According to r2SCAN meta-GGA, La₃SiN₃Se₂ in No. 148 has a m*_DOS (electrons) of 2.5 m₀, an effective density of states at the conduction band edge at 300 K of 1e+20 cm⁻³, a ΔE to next CB of 0.09 eV, an effective mass of a hole (m*h) of 12 m₀, a DOS effective mass m*_DOS (holes) of 13 m₀ and an effective density of states in the valence band at 300 K of 1.2e+21 cm⁻³.
According to r2SCAN meta-GGA, distrontium stannate in No. 55 has a m*_DOS (electrons) of 0.38 m₀, an effective density of states at the conduction band edge at 300 K of 6e+18 cm⁻³, a ΔE to next CB of 1.22 eV, an effective mass of a hole (m*h) of 4.8 m₀, a DOS effective mass m*_DOS (holes) of 6.1 m₀ and an effective density of states in the valence band at 300 K of 3.8e+20 cm⁻³.